Simulation summary

## rutile GeO2 (P42/mnm) with Ce on 4.17% of the Ge sites (1.5×10²¹ cm⁻³), periodic array of neutral dopants, at the undoped r2SCAN lattice, site symmetry mmm, no spin-orbit coupling
LAK on r2SCAN geometries results
remark: not checked against measurements; another form is close in energy, and other methods may prefer it
calculated mean energy of the second-lowest Ce f level in the gap (above the valence band edge): 3.09 eV
calculated bottom of the second-lowest Ce f level in the gap (above the valence band edge): 3.02 eV
calculated top of the second-lowest Ce f level in the gap (above the valence band edge): 3.16 eV
filling of the second-lowest Ce f level in the gap: 0.0 %
share on Ce of the second-lowest Ce f level in the gap: 97 %